Compound & System & Functional & Remark & Valence band offset (HfSe2's edge minus the polar layer's) [eV] & Valence band edge of HfSe2 relative to the vacuum below the polar layer [eV] & Conduction band offset (HfSe2's edge minus the polar layer's) [eV] & Conduction band edge of HfSe2 relative to the vacuum below the polar layer [eV] \\
\hline
vertical heterostructure of one HfSe$_{2}$ monolayer on one polar α-In$_{2}$Se$_{3}$-type Al$_{2}$Se$_{3}$ monolayer & 1×1/1×1 stacking, polar layer strained to match, polarization pointing toward HfSe$_{2}$ on its tetrahedral side & HSE06 on r²SCAN+rVV10 geometries & not checked against measurements & -0.907 & -8.018 & -1.978 & -6.735 \\